Simulation summary

With DFT (PBEsol), we obtain for HfTi3Co2Au2 (space group Cm) (at 10 GPa) a volume of 15 Å³ per atom. Calculations on VPbO<sub>2</sub> (space group R-3m) with MACE-MPA-0 (machine-learned potential) (remark: without LO-TO splitting) yield a highest zone-center phonon frequency of 404 cm⁻¹. Calculations on Hf<sub>2</sub>SnS<sub>2</sub>Se<sub>4</sub> (space group P3m1) with OFR2 yield a mean electron effective mass of 0.46 electron masses. Calculations on carbon dioxide-V with GAM yield a calculated smallest direct gap of 8.459 eV. With PET-OMAD-S (machine-learned potential), we obtain for Sr<sub>2</sub>Mg<sub>2</sub>SiGe (space group P2<sub>1</sub>/m) a bulk modulus of 41 GPa. Calculations on K2LaReN4 (space group I-4) with hybrid DFT (HSE06) (remark: doubtful: it relaxed to a cell whose proportions differ from the given one's by over 8%) yield a calculated band gap of 3.0 eV. With hybrid DFT (HSE06), we obtain for WTi<sub>2</sub>Al<sub>3</sub> (space group Amm2) (+2.4% uniaxial strain along [001]) a density of states within about 0.2 eV of the Fermi level of 0.425 states/eV per atom. With HSE06+D3, we obtain for C<sub>2</sub>H<sub>4</sub>P<sub>4</sub> (space group Cc) (at 1.5 GPa) a volume of 15 Å³ per atom.